a-InGaZnO4, O atom (bonded to 3 In and 1 Ga; 2.67 Å from the defect) at an O vacancy (charge 0; the missing O was bonded to 3 In and 1 Ga; nearest metals In at 1.8 Å, In at 2.0 Å, In at 2.2 Å, Ga at 2.4 Å and Ga at 3.3 Å) by r2SCAN (remark: such values missed their lab check; a learned potential made the glass) → quadrupole coupling C_Q of ¹⁷O -2.19 MHz, field-gradient asymmetry η 0.82